{"formula": "the aqueous cleavage of the Si-O bond of Si(OH)3-OH by acid hydrolysis with H3O⁺", "case": "3 further explicit waters, etchant at 1 mol/L, associative path", "xc": "LC-ωPBE-D3(BJ)/SMD//B3LYP-D4", "remark": "this method missed its lab check; probably too high, as the hydronium must stay beside the bond", "ΔGRC relative to isolated reactants (T = 25 °C) [kJ/mol]": 32.4, "free energy of TS1 (Si–O formation with H transfer) relative to the isolated reactants at 25 °C [kJ/mol]": 69.1, "G_rel of the intermediate (adduct, 25 °C, separated reactants as reference) [kJ/mol]": 67.8, "free energy of the second transition state (Si–O bond breaking and hydrogen transfer) with respect to the isolated reactants at 25 °C [kJ/mol]": 68.3, "relative Gibbs energy of the post-reaction complex (25 °C, separated reactants as zero) [kJ/mol]": 31.1}
{"formula": "amorphous InGaZnO4 (cooled at 270 K/ps)", "case": "Zn atom (bonded to 4 O; 2.78 Å from the defect) at an O vacancy holding two H (charge 0; as two H on metals; the missing O was bonded to 2 Ga and 1 Zn; nearest metals Zn at 1.8 Å, Ga at 2.0 Å, Ga at 2.2 Å, In at 3.6 Å and Zn at 3.7 Å)", "xc": "r2SCAN", "remark": "not checked against measurements; a learned potential made the glass; includes a lasting rearrangement of the glass; with the core hole its sign may differ", "ΔEB(Zn 1s, initial state) with respect to the pristine-film Zn average [eV]": -0.10, "initial-state chemical shift of the Zn 1s XPS binding energy from the same atom's defect-free value [eV]": -0.48}
{"formula": "LiNbO₃", "sg": "R3c", "case": "LiNbO₃-type phase, biaxial tension in (101̄0), εxx = εyy, σzz = 0, z normal to the plane", "xc": "r2SCAN", "bond distance r_Li–O (bond with the largest elongation, ε_biaxial = 6.4%) [Å]": 2.491, "bond distance r_Li–O (bond with the largest elongation, ε_biaxial = 6.9%) [Å]": 2.565, "bond distance r_Li–O (bond with the largest elongation, ε_biaxial = 8%) [Å]": 2.712, "bond distance r_Li–O (bond with the largest elongation, ε_biaxial = 10%) [Å]": 2.949}
{"formula": "(001)-oriented polar orthorhombic HfO₂ (space group Pca2_1) between short-circuited nitrogen-terminated TaN(111) electrodes", "case": "thickness: 8 cation planes, electrodes: TaN (B1) strained to the film, model: abrupt single-domain, P reference: cubic fluorite", "xc": "r2SCAN+rVV10", "remark": "the same calculation in HSE06 missed its lab check; an electrode reconstructed", "electron injection barrier at the electrode from which the polarization points away [eV]": 1.71, "electron barrier height for polarization directed toward the interface [eV]": 3.23, "φBp at the interface where P points from the electrode into the film [eV]": 3.36, "φBp at the interface where P points from the film into the electrode [eV]": 1.85}